Calculated properties

Mo3ReS4Se4 in P3m1 was studied in PBE+D3(BJ), where its unit cell dimension a equals 3.229 Å, its unit cell dimension c equals 24.55 Å, its D_calc equals 6.877 g/cc, its mean nearest-neighbor separation equals 2.450 Å, its minimum first-shell coordination distance d_min of Se equals 2.517 Å and its maximum first-shell Se–neighbour separation r_max equals 2.525 Å.
Within GGA-PBE, CuSiP₂ in #122 (+2.4% biaxial strain in the (001) plane) is found to have a (001) out-of-plane strain of -2.920 %.